Benchmark for UCu4Au (F-43m)

### Band gap
| source | value | notes |
|---|---|---|
| DFT (LDA) | 0.00 eV | calculated |
| DFT-PBEsol | 0.00 eV | calculated |
| OFR2 | 0.00 eV | calculated |
| hybrid DFT (HSE06) | 0.00 eV | calculated |
| DFT (r2SCAN) | 0.00 eV | calculated |
| measured | 0 eV | AuBe5 type, a metal, no gap |

### Lattice constant a
| source | value | notes |
|---|---|---|
| DFT-PBEsol | 7.019 Å | calculated |
| measured | 7.079 Å | AuBe5 type, annealed 8 days at 727 C, X-ray diffraction |